Computed values

r2SCAN meta-GGA run on ReIr(10-11) in No. 187 finished: surface energy = 3.45 J/m2
GGA-PBEsol run on PaAu2Sn(111) in No. 225 finished: surface energy = 1.11 J/m2
r2SCAN meta-GGA run on La2Al3Th2Si3O5(0001) in No. 166 finished: surface energy = 0.99 J/m2
r2SCAN meta-GGA run on MgPtO3 in C2/m, (001) surface (remark: may be polar) finished: surface energy = 3.18 J/m2